Calculated properties

- AuNi3Sb8 (space group R-3), (0001) face, 7.3 Å thin film: DFT-r2SCAN surface energy σ 1.07 J m⁻²
- CdCl2 (space group Fdd2): DFT-PBEsol length of lattice vector a 8.039 angstrom, lattice constant b 8.040 angstrom, c lattice constant 11.35 angstrom, density ρ 3.321 g/cm3, mean distance to the closest neighbouring atom 2.468 angstrom, average distance from Cl to its 2 nearest neighbors 2.468 angstrom; vs expt.: CdCl2 (hexagonal, R-3m): density 4.047 g/cm³ (298 K)
- Mo6Nb (space group R-3), (10-10) face, 6.8 Å thin film: r²SCAN+SOC vacuum work function 4.36 eV
- RhAcH6 (space group R-3m), Ni_Rh defect, substitution level 1/4: DFT-r2SCAN length of lattice vector a 4.777 angstrom, c lattice constant 12.06 angstrom, average distance from the dopant site to its 6 nearest neighbors 1.522 angstrom, relative change in mean atomic volume -1.809 %
- Mg3CdSn2O8 (space group C2/m): DFT-r2SCAN length of lattice vector a 10.63 angstrom, lattice constant b 6.278 angstrom, c lattice constant 6.173 angstrom
- AlB2-type ScB2 (space group P6/mmm), N_B defect, substitution level 1/16: DFT-PBEsol substitutional energy 0.34 eV
- TiP (space group I41md): DFT-HSE06 total magnetic moment per atom 0.44 μB/atom
- Ga3CoZr2, (10-10) slab, ca. 9 Å thick, in the ordered crystal's own setting, outermost Ga sites occupied by Al: DFT-HSE06 average DOS within approximately ±0.2 eV of the Fermi level 0.589 states/eV per atom
- NiRuCa2Ge2 (space group P-4m2), Ir_Ru defect, substitution level 1/4: AM05 average DOS within approximately ±0.4 eV of the Fermi level 0.655 states/eV per atom
- Pt3HfS8 (space group C2/m): rVV10 calculated band gap Eg 0.44 eV
- BaCaNi4Ge2 (space group P-6m2), (11-20) surface, 4.1 Å film: DFT-r2SCAN mean distance to the closest neighbouring atom 2.454 angstrom, geometric slab thickness excluding atomic radii 2.755 angstrom, separation of the closest pair of atoms 2.288 angstrom
- Al2Ni3PdHf2 (space group P-4m2): DFT-HSE06 average DOS within approximately ±0.4 eV of the Fermi level 0.476 states/eV per atom
- In4PAs3 (space group P2221), Si substituting for As (site 3 of 3), 1 in 12: DFT-r2SCAN (remark: doubtful) total spin moment ms of the cell 0.222 Bohr magnetons, largest local magnetic moment (spin contribution) 0.059 Bohr magnetons
- Bi2AgO3F (space group P2_1/m), (010) face, 8.9 Å thin film: DFT-HSE06 calculated band gap Eg 3.07 eV
- InTeI (space group C2/m), Se_I defect, substitution level 1/12: r²SCAN+rVV10 total spin moment ms of the cell 1 Bohr magnetons, largest local magnetic moment (spin contribution) 0.567 Bohr magnetons
- In2AlAs3 (space group C2): PET-OMAD-S (machine-learned potential) G_Hill 27.30 GPa, modulus of elasticity (Hill average) 70.71 GPa, Voigt-Reuss-Hill Poisson ratio ν_VRH 0.295, HV (empirical estimate) 4.122 GPa